Calculated properties

layered hexagonal AlN alloyed with Zn and Hf (16.7% and 16.7% of the cation sublattice, respectively), flat layers imposed, fully relaxed Al32Zn8Hf8N48 supercell, one special quasi-random structure by r2SCAN+rVV10 (remark: not checked against measurements) => a lattice parameter 3.386 Å, lattice constant c 4.335 Å
Lu-doped layered hexagonal GaN (33.3% of cation sites, layers held flat), fully relaxed Ga32Lu16N48 supercell, one special quasi-random structure by DFT-LDA (remark: not checked against measurements) => a lattice parameter 3.480 Å, lattice constant c 4.620 Å
polar o-HfO2 with 6.25% of the cations replaced by In and 1.56% of the O sites left vacant as compensation, film orientation (001), -2% biaxial strain, Hf30In2O63 simulation cell, one quasi-random structure by DFT-LDA (remark: not checked against measurements) => a lattice parameter 5.080 Å, unit-cell parameter b 4.888 Å, lattice constant c 5.089 Å
zinc blende Ga0.75Sc0.25N doped with 2.08% Y on the cation sites, fully relaxed Ga35Sc12YN48 supercell, one special quasi-random structure by r²SCAN (remark: not checked against measurements) => a lattice parameter 4.609 Å